Computed values

| Crystal | Space group | Functional | Elastic stiffness c33 [GPa] | Elastic stiffness c44 [GPa] | Elastic stiffness c66 [GPa] |
|---|---|---|---|---|---|
| alpha-NiS | P6₃/mmc, No. 194 | vdW-DF3-opt2 | 220 | 9.5 | 19.5 |
| sinoite (Si₂ON₂) | - | B3LYP | 352 | 146 | 79.9 |